MnAs2O6 (P-31m, trigonal) by HSE06 → calculated direct band gap 3.76 eV
Pb2TiO3 (I4mm) by r2SCAN+U+rVV10 → density ρ 8.82 g cm⁻³, formation energy with respect to competing phases 27 meV atom⁻¹, total density of states (TDOS) at EF 0.10 per eV per atom